Calculated properties

DFT (PBEsol) predicts that Zn on Pd(111) in pseudomorphic registry (remark: the same calculation in r2SCAN+rVV10 missed its lab check on wetting) has a differential formation energy per atom of monolayer 1, unstrained bulk metal reference (wetting if negative) of -0.77 eV, an incremental formation energy per atom of layer 2 vs. unstrained bulk metal of -0.09 eV, an incremental formation energy per atom of layer 3 vs. unstrained bulk metal of -0.02 eV, a first-monolayer wetting energy per unit area relative to the bulk metal (negative = wetting) of -1.89 J/m², a monolayer binding energy per adatom, relative to atoms in vacuum, for the first ML (> 0 if bound) of 2.35 eV and a first-monolayer subsurface energy relative to the surface overlayer, per atom (negative if burial is favoured) of -0.43 eV. PBEsol on HSE06 geometries gives the Vac_O–Vac_Zr center in m-ZrO2 (charge -1, spin 1/2, on the O site with 3 Zr at a mean 2.09 Å, about C1 symmetry, nucleus: Zr with 7 O at 2.02 to 2.29 Å, 2.15 Å from the atom with the most spin) (remark: this charge is never the stable one; the isotropic part lacks core polarization) a Zr-91 spin-dipolar hyperfine constant A_dip (A∥ = A_iso + 2A_dip) of 0.55 MHz. r²SCAN+rVV10 predicts that (Ca, Hf)-codoped w-AlN with Ca on 8.33% and Hf on 8.33% of cation sites ((0001) film, equibiaxial strain -2%, one SQS realization, cell contents Al40Ca4Hf4N48) has an average Born dynamical charge of N transverse to the c axis of -2.62 e and a mean BEC of N along c of -2.77 e. rev-vdW-DF2//r²SCAN+rVV10 gives toluene adsorbed on α-cristobalite SiO2(101) with 4.9 single silanols per nm² (coverage 0.61 × 10¹⁴ cm⁻², molecular state) (remark: the same calculation in r2SCAN+rVV10 missed its lab check) an E_ads (negative for stable adsorption) of -0.57 eV. rev-vdW-DF2//r²SCAN+rVV10 predicts that the reaction Hf(NMe2)4 → HfC8H24N4(H)* (in which the surface's O-H bond parts, with what it took from the surface in brackets; Hf(NMe2)4 = tetrakis(dimethylamido)hafnium) at a full inhibitor layer of butylamine (bound by BuNH2 + OH* → C4H10N* + H2O; 4.2 per nm²), less one molecule per cell, on amorphous HfO2 with 6.7 OH per nm² (1.19 nm² cell) (remark: not checked against measurements; one patch of a glass that a learned potential made) has a reaction energy from the separated reactants to the adsorbed products of -0.64 eV. LAK on r²SCAN geometries predicts that an O atom (bonded to 1 In and 2 Ga; to 1 In, 1 Ga and 1 Zn without the defect; 1.62 Å from the defect) at an O vacancy (charge +2; the missing O was bonded to 1 In and 2 Ga; nearest metals In at 1.8 Å, Ga at 2.1 Å, Ga at 2.9 Å, Zn at 3.2 Å and Ga at 3.3 Å) in amorphous In-Ga-Zn oxide (In:Ga:Zn = 1:2:1) (remark: such values missed their lab check; a learned potential made the glass) has a nuclear quadrupole coupling constant C_Q of ¹⁷O of 6.20 MHz. rev-vdW-DF2 gives a NH2 overlayer on the Si-terminated (011) face of PtSi (b < a < c axis setting) (1.58 nm² surface supercell) (remark: lies above a mixture of thinner and denser layers in rev-vdW-DF2) a work function Φ at 5.7 nm⁻² of 3.58 eV, a Bader net charge per adsorbed species (mean) at 5.7/nm² of -0.73 e, a work function Φ at 6.3 nm⁻² of 3.45 eV and a Bader net charge per adsorbed species (mean) at 6.3/nm² of -0.72 e. r²SCAN on r²SCAN+rVV10 geometries predicts that a Ga atom (bonded to 3 C, and to O of the surface) of intact adsorbed GaMe3 on hydroxyl-terminated α-Al2O3(0001) at a bridging OH coverage of 15.3 nm⁻² (adsorbed at an areal density of 0.73/nm²) has a Ga Bader charge (ground state) of 1.35 e, a net Bader charge of the core-ionized gallium atom, core-hole charge included of 1.62 e and a screening electrons gained by the adsorbate with the core hole (Bader count, which overstates charge transfer) of 0.15. r²SCAN+rVV10 gives H2 adsorbed on amorphous WO3 with 4.1 OH per nm² (a model of tungsten's native oxide), carrying the product of O-H* + MoO2Cl2 → O-MoO2Cl* + HCl (1.46 nm² surface unit cell) (remark: one patch of a glass that a learned potential made; the precursor's own reaction is doubtful) a shortest distance from the molecule's H to the surface's O of 2.84 Å and a net molecular charge in the adsorbed state (Bader partitioning) of 0.00 e. HISS gives regular aluminum-oxygen bond near the interface of amorphous Al2O3 on amorphous In3GaZn2O8 (0.0 Å into the amorphous Al2O3 from interface 1, total charge 0, reaction: among the atoms of Al-O + H2, a step that breaks In-O, In-O, Zn-O, O-Al, O-Al, Al-O and H-H and forms Ga-H, Ga-O, In-H, Zn-O, Zn-O, O-Al, O-H and Al-O) (remark: one path at one site in one model; may include a change elsewhere in the stack; not checked against measurements) an energy of reaction (final minus initial state) of 0.54 eV. r²SCAN ΔSCF gives a Zn atom (neighbours O at 1.84, 1.87 and 2.00 Å; nearest metal Zn at 2.93 Å) in reduced-density amorphous InGaZnO4 (ρ = 4.75 g cm⁻³) (defect-free quenched configuration #8) (remark: not checked against measurements; a learned potential made the glass) a Zn 2p chemical shift in binding energy, referenced to the average of all Zn sites in the defect-free film of 0.48 eV. TASK predicts that an N dangling bond (backed by two Si) with Se in place of the N near the interface of SiO2 on Si3N4 (6.0 Å into the a-Si3N4 from interface 2) (remark: one site in one model; shallow levels aren't counted) has a lowest-formation-energy charge state with the Fermi level at the valence band edge of amorphous Si3N4 of 1 e and a stable charge state with the Fermi level at the conduction band minimum of a-Si3N4 of 0.00 e.